formula	space group	case	theory	cell volume per atom [Å³/atom]
Ge5Si3	Cm, #8	-2% (010) biaxial strain	DFT-r2SCAN	21.0
BaPtSO6	P312	-	MS1	13.6
Cu2Ca2SiGe	P-6m2, #187	-	DFT (LDA)	18.8
Mg2SrPAs	I4mm, #107	-	DFT-PBEsol	22.9